{"formula": "MoSTe", "sg": "Cm", "xc": "r2SCAN+D3(BJ)", "shortest distance from Mo to its first shell of neighbours [Å]": 2.385, "longest distance from Mo to its first shell of neighbours [Å]": 2.727}
{"formula": "monoclinic ZrMo₂O₈", "sg": "C2/c", "xc": "r²SCAN", "shortest distance from Mo to its first shell of neighbours [Å]": 1.681, "longest distance from Mo to its first shell of neighbours [Å]": 2.051}
{"formula": "beta′-MoO3", "sg": "P21/c", "case": "+2.25% shear strain between [010] and [001]", "xc": "r²SCAN", "shortest distance from Mo to its first shell of neighbours [Å]": 1.720, "longest distance from Mo to its first shell of neighbours [Å]": 2.286}
{"formula": "SnMoS₄", "sg": "Cm", "xc": "rVV10", "shortest distance from Mo to its first shell of neighbours [Å]": 2.381, "longest distance from Mo to its first shell of neighbours [Å]": 2.508}
{"formula": "wolframite-type NiMoO₄", "xc": "HSE06", "remark": "not the ground state", "shortest distance from Mo to its first shell of neighbours [Å]": 1.770, "longest distance from Mo to its first shell of neighbours [Å]": 2.154}